Crystal; Case; Functional; Remark; O K-edge NEXAFS peak position (5th of 5) [eV]
amorphous In-Ga-Zn-O (In:Ga:Zn = 4:1:1); O atom (neighbours In at 2.00 Å (which has 5 O), In at 2.06 Å (6 O), In at 2.19 Å (5 O)), defect-free, quenched sample 3, 1 eV broadening, energy scale calibrated to ZnO's measured peak; r²SCAN with half a core hole; "such values missed their lab check; a learned potential made the glass"; 544.8
amorphous In-Ga-Zn-O (In:Ga:Zn = 2:1:2); O atom (neighbours Zn at 2.10 Å (which has 6 O), In at 2.11 Å (6 O), In at 2.20 Å (5 O), In at 2.28 Å (6 O)), defect-free, quenched sample 4, 1 eV broadening, energy scale calibrated to ZnO's measured peak; LAK with a full core hole on r²SCAN geometries; "such values missed their lab check; a learned potential made the glass"; 546.5
amorphous InGaZnO4; O atom (neighbours Zn at 1.91 Å (which has 4 O), Zn at 2.06 Å (5 O), In at 2.09 Å (5 O), In at 2.28 Å (6 O)), defect-free, quenched sample 6, 1 eV broadening, energy scale calibrated to ZnO's measured peak; r²SCAN with half a core hole; "such values missed their lab check; a learned potential made the glass"; 544.7
amorphous In-Ga-Zn-O (In:Ga:Zn = 2:1:1); O atom (neighbours In at 2.17 Å (which has 6 O), In at 2.18 Å (5 O), In at 2.19 Å (5 O), In at 2.24 Å (6 O)), defect-free, quenched sample 3, 1 eV broadening, energy scale calibrated to ZnO's measured peak; LAK with a full core hole on r²SCAN geometries; "such values missed their lab check; a learned potential made the glass"; 545.2